Computed values

[DFT (r2SCAN)] NiPtCuAl (space group P4/nmm): electron-phonon resistivity at 300 K along the direction of highest conductivity = 4.80 micro-ohm cm, ratio of the largest to the smallest principal resistivity = 1.35, phonon-limited resistivity at 77 K from the Ziman formula (r2SCAN) = 0.95 micro-ohm cm, r2SCAN phonon-limited TCR at 300 K = 0.364 % per K, τ_Drude (300 K, r2SCAN) = 27.0 fs, intraband plasma energy at the r2SCAN level = 5.59 eV